Calculated properties

crystal	case	theory	remark	result
Ru(0001), with a quarter layer of O in hcp hollows (2×2)	C atom (in a molecule with no bond to the surface; bonded to 2 H, O and C) of intact adsorbed SiMe3(OEt), coverage 0.99 per nm²	RPBE ΔSCF on r2SCAN+rVV10 geometries	its lab check passed, but had no case like this	core-level C 1s binding energy (from the Fermi level, calibrated to one measured line) 286.29 eV
adsorbate-free Al(111)	C atom (in C11H10Co2O5; bonded to O and Co; one of 5 alike) of the adsorbed product of the step CCTBA → CO* + C11H10Co2O5* (CCTBA dissociates at its Co-C bond), surface coverage 0.91 nm⁻²	r2SCAN ΔSCF on r2SCAN+rVV10 geometries	its lab check passed, but had no case like this; the product may have lower forms	core-level C 1s binding energy (from the Fermi level, calibrated to one measured line) 286.59 eV
F-covered AlN(0001) (3 F per 4 topmost Al)	C atom (bonded to H, N and C; C-N 1.35 Å, C-C 1.38 Å) of intact adsorbed pyridine, surface coverage 1.00 nm⁻²	PBEsol ΔSCF on r2SCAN+rVV10 geometries	its lab check passed, but had no case like this; the slab has an unscreened polarization field; the slab's own field lowers the top's lines by roughly 0.55 eV against the substrate's; a bond of the surface opens	core-level C 1s binding energy (from the vacuum level of the adsorbate-free surface, calibrated to one measured line) 291.51 eV
W(110), with half a layer of O in threefold hollows (2×1)	C atom (in C2H6N; bonded to 3 H and N; one of 2 alike) of the adsorbed product of the step Hf(NMe2)4 → Hf(NMe2)3* + NMe2*, coverage 0.88 per nm²	PBEsol ΔSCF on r2SCAN+rVV10 geometries	its lab check passed, but had no case like this; the product may have lower forms	core-level C 1s binding energy (from the Fermi level, calibrated to one measured line) 285.21 eV
clean, dimerized Si0.5Ge0.5(100) with p(2x2) dimer buckling	C atom (bonded to 3 H and Si; one of 6 alike) of intact adsorbed SiMe3(NHSiMe3), surface coverage 0.82 nm⁻²	r2SCAN ΔSCF on r2SCAN+rVV10 geometries	its lab check passed, but had no case like this; one random arrangement of the alloy	core-level C 1s binding energy (from the vacuum level of the adsorbate-free surface, calibrated to one measured line) 289.74 eV
(-111)-oriented monoclinic ZrO2 after surface hydroxylation (4.5 × 10¹⁴ OH/cm² in bridging sites)	C atom (bonded to 3 H and C) of intact adsorbed SiMe3(OEt), surface coverage 0.75 nm⁻²	HSE06 ΔSCF on r2SCAN+rVV10 geometries	its lab check passed, but had no case like this; a bond of the surface opens	core-level C 1s binding energy (from the vacuum level of the adsorbate-free surface, calibrated to one measured line) 290.30 eV
adsorbate-free Mo(110)	C atom (bonded to O and Co, and to 3 Mo of the surface; one of 4 alike) of intact adsorbed dicobalt hexacarbonyl tert-butylacetylene, surface coverage 0.65 nm⁻²	r2SCAN ΔSCF on r2SCAN+rVV10 geometries	its lab check passed, but had no case like this; partly dissociated, with a bond stretched by over 18%	core-level C 1s binding energy (from the Fermi level, calibrated to one measured line) 284.62 eV
α-cristobalite SiO2(101) with OSiMe3 and OH coverages of 2.4 and 2.4 nm⁻²	surface C atom (bonded to 3 H, and to S of the adsorbate; 1.8 Å below the adsorbate-free surface's top heavy atom) beside reacted SOCl2 (turned into CH3Cl2OS (with CH3 from the slab, on Si)), surface coverage 0.61 nm⁻²	r2SCAN ΔSCF on r2SCAN+rVV10 geometries	its lab check passed, but had no case like this; one of several forms of this termination; other products may be lower	core-level C 1s binding energy (from the vacuum level of the adsorbate-free surface, calibrated to one measured line) 290.17 eV
bare monoclinic HfO2(-111)	C atom (in C3H5O2; bonded to 2 H and 2 C) of reacted EtCOOH (split into C3H5O2 (on Hf) and H (on O)), coverage 0.76 per nm²	HSE06 ΔSCF on r2SCAN+rVV10 geometries	its lab check passed, but had no case like this; other products may be lower	core-level C 1s binding energy (from the vacuum level of the adsorbate-free surface, calibrated to one measured line) 290.54 eV
bare Si(111), with adatoms and rest atoms (2×2)	C atom (in C2H5S; bonded to 3 H and C) of reacted EtSH (split into C2H5S (on Si) and H (on Si)), coverage 0.65 per nm²	HSE06 ΔSCF on r2SCAN+rVV10 geometries	its lab check passed, but had no case like this; the real surface's full reconstruction is left out; other products may be lower	core-level C 1s binding energy (from the vacuum level of the adsorbate-free surface, calibrated to one measured line) 289.42 eV
hydroxylated α-Al2O3(0001) surface with 15.3 bridging OH groups per nm²	C atom (in CH2Al; bonded to 2 H and Al) of the adsorbed product of the step O-AlMe2* → O-Al(CH2)* + CH4 (earlier: AlMe3 monomer binds at O-H and loses Me as CH4), surface coverage 0.73 nm⁻²	HSE06 ΔSCF on r2SCAN+rVV10 geometries	its lab check passed, but had no case like this; the product may have lower forms	core-level C 1s binding energy (from the vacuum level of the adsorbate-free surface, calibrated to one measured line) 284.63 eV
clean GaN(10-10)	C atom (in C2H5; bonded to 3 H and C; 2.4 Å above the adsorbate-free surface's top heavy atom) of reacted AlEt3 (split into C2H5Al (on Ga and N) and 2 × C2H5 (on Ga)), surface coverage 1.01 nm⁻²	r2SCAN ΔSCF on r2SCAN+rVV10 geometries	its lab check passed, but had no case like this; other products may be lower	core-level C 1s binding energy (from the vacuum level of the adsorbate-free surface, calibrated to one measured line) 289.49 eV
bare GaAs(110)	C atom (bonded to 3 F and C; C-F 1.33 to 1.36 Å, C-C 1.53 Å) of intact adsorbed hexafluoroacetylacetone (enol), coverage 0.74 per nm²	HSE06 ΔSCF on r2SCAN+rVV10 geometries	its lab check passed, but had no case like this; less sure, as electrons probably drifted into a level that the hole pulls down	core-level C 1s binding energy (from the vacuum level of the adsorbate-free surface, calibrated to one measured line) 297.01 eV
diamond (111) capped by a monolayer of H, one on each top C	C atom (in C3H9Si; bonded to 3 H and Si; one of 3 alike) of the adsorbed product of the step C-H* + SiMe3(NMe2) → C-SiMe3* + HNMe2, surface coverage 1.14 nm⁻²	HSE06 ΔSCF on r2SCAN+rVV10 geometries	its lab check passed, but had no case like this; the product may have lower forms	core-level C 1s binding energy (from the vacuum level of the adsorbate-free surface, calibrated to one measured line) 288.36 eV; core-level C 1s binding-energy shift (relative to the substrate's own line) 0.13 eV
adsorbate-free Ti(0001)	C atom (in C5HF4O2; bonded to H and 2 C, and to 2 Ti of the surface) of reacted hexafluoroacetylacetone (enol) (split into C5HF4O2 (on Ti), 2 × F (on Ti) and H (on Ti)), surface coverage 0.84 nm⁻²	PBEsol ΔSCF on r2SCAN+rVV10 geometries	its lab check passed, but had no case like this; other products may be lower	core-level C 1s binding energy (from the Fermi level, calibrated to one measured line) 284.78 eV
adsorbate-free Co(0001)	C atom (bonded to H, 2 C and Ru; one of 4 alike) of intact adsorbed tricarbonyl(1,3-cyclohexadiene)ruthenium, surface coverage 1.19 nm⁻²	r2SCAN ΔSCF on r2SCAN+rVV10 geometries	its lab check passed, but had no case like this	core-level C 1s binding energy (from the Fermi level, calibrated to one measured line) 283.98 eV
bare Ge(100), with buckled dimers (p(2×2))	C atom (bonded to 2 F and C, and to Ge of the surface; C-F 1.36 to 1.37 Å, C-C 1.50 Å, C-surface Ge 2.03 Å) of intact adsorbed hexafluorobutadiene, coverage 0.78 per nm²	r2SCAN ΔSCF on r2SCAN+rVV10 geometries	its lab check passed, but had no case like this	core-level C 1s binding energy (from the vacuum level of the adsorbate-free surface, calibrated to one measured line) 293.47 eV
bixbyite-phase Y2O3(111) after hydroxylation, with 3.1 OH/nm² in bridging positions	C atom (in C5H7O2; bonded to H and 2 C) of reacted acetylacetone (enol) (split into C5H7O2 (on Y) and H (on O)), surface coverage 0.52 nm⁻²	PBEsol ΔSCF on r2SCAN+rVV10 geometries	its lab check passed, but had no case like this; other products may be lower	core-level C 1s binding energy (from the vacuum level of the adsorbate-free surface, calibrated to one measured line) 288.65 eV
clean NiAl(110)	C atom (bonded to 2 C and O) of intact adsorbed phenol, surface coverage 1.08 nm⁻²	r2SCAN ΔSCF on r2SCAN+rVV10 geometries	its lab check passed, but had no case like this	core-level C 1s binding energy (from the Fermi level, calibrated to one measured line) 286.37 eV
adsorbate-free Cu(111)	C atom (bonded to 3 F and I) of intact adsorbed CF3I, surface coverage 1.14 nm⁻²	RPBE ΔSCF on r2SCAN+rVV10 geometries	its lab check passed, but had no case like this	core-level C 1s binding energy (from the Fermi level, calibrated to one measured line) 289.43 eV
adsorbate-free Ir(111)	C atom (bonded to 3 H and C) of intact adsorbed (1,5-cyclooctadiene)(ethylcyclopentadienyl)iridium, surface coverage 0.63 nm⁻²	r2SCAN ΔSCF on r2SCAN+rVV10 geometries	its lab check passed, but had no case like this; partly dissociated, with a bond stretched by over 18%; a charge-transfer final state, so the main line may lie higher	core-level C 1s binding energy (from the Fermi level, calibrated to one measured line) 284.63 eV
hydroxylated (001) face of anatase-phase TiO2 bearing 4.7 terminal OH groups per square nanometer	C atom (bonded to 3 H and N; 5.4 Å above the adsorbate-free surface's top heavy atom; one of 4 alike) of intact adsorbed HfCp(NMe2)3, surface coverage 0.78 nm⁻²	PBEsol ΔSCF on r2SCAN+rVV10 geometries	its lab check passed, but had no case like this; the real surface's full reconstruction is left out; at best metastable, as a reacted form is lower	core-level C 1s binding energy (from the vacuum level of the adsorbate-free surface, calibrated to one measured line) 291.18 eV
bare (001) surface of C54-TiSi2	C atom (bonded to 2 Si and 3 Ti of the surface) of reacted CF (split into C (on Si and Ti) and F (on Ti)), surface coverage 0.64 nm⁻²	PBEsol ΔSCF on r2SCAN+rVV10 geometries	its lab check passed, but had no case like this; the thin slab distorts; the surface is metastable, as it has a lower form; other products may be lower	core-level C 1s binding energy (from the Fermi level, calibrated to one measured line) 282.95 eV
bare 4H-SiC(11-20)	C atom (bonded to 2 C and N, and to C of the surface) of intact adsorbed aniline, surface coverage 0.93 nm⁻²	r2SCAN ΔSCF on r2SCAN+rVV10 geometries	-	core-level C 1s binding energy (from the vacuum level of the adsorbate-free surface, calibrated to one measured line) 292.01 eV; core-level C 1s binding-energy shift (relative to the substrate's own line) 4.20 eV; initial-state part of the C 1s shift (relative to the substrate's own line) 3.49 eV; final-state (screening) part of the C 1s shift (relative to the substrate's own line) 0.71 eV
amorphous Ta2O5 with 4.7 OH per nm²	C atom (in C7H12NOZr; bonded to 3 H and N; one of 2 alike) of the adsorbed product of the step O-Zr(C5H5)(NMe2)2* + H2O → O-Zr(C5H5)(NMe2)(OH)* + HNMe2 (earlier: ZrCp(NMe2)3 binds at O-H and loses NMe2 as HNMe2), coverage 0.79 per nm²	HSE06 ΔSCF on r2SCAN+rVV10 geometries	its lab check passed, but had no case like this; one small patch, and a learned potential made the glass; the surface is metastable, as it has a lower form; the product may have lower forms	core-level C 1s binding energy (from the vacuum level of the adsorbate-free surface, calibrated to one measured line) 290.50 eV
pristine (010) facet of β-phase Ga2O3	C atom (in C2H6N; bonded to 3 H and N; one of 2 alike) of the adsorbed product of the step Hf(NMe2)4 → Hf(NMe2)3* + NMe2*, surface coverage 0.73 nm⁻²	HSE06 ΔSCF on r2SCAN+rVV10 geometries	its lab check passed, but had no case like this; the surface is metastable, as it has a lower form; the product may have lower forms	core-level C 1s binding energy (from the vacuum level of the adsorbate-free surface, calibrated to one measured line) 291.24 eV
bare β-Si3N4(0001)	C atom (in C2H5; bonded to 2 H and C, and to Si of the surface; one of 2 alike) of reacted GaEt3 (split into C2H5Ga (on N) and 2 × C2H5 (on Si)), coverage 0.67 per nm²	HSE06 ΔSCF on r2SCAN+rVV10 geometries	its lab check passed, but had no case like this; the surface is metastable, as it has a lower form; other products may be lower	core-level C 1s binding energy (from the vacuum level of the adsorbate-free surface, calibrated to one measured line) 289.15 eV
wurtzite (B4) ZnO with a bare (10-10) surface	C atom (in C4H10AlO; bonded to 3 H and C; one of 2 alike) of the adsorbed product of the step AlMe2(OiPr) → AlMe(OiPr)* + Me*, surface coverage 0.75 nm⁻²	HSE06 ΔSCF on r2SCAN+rVV10 geometries	its lab check passed, but had no case like this; the product may have lower forms	core-level C 1s binding energy (from the vacuum level of the adsorbate-free surface, calibrated to one measured line) 289.76 eV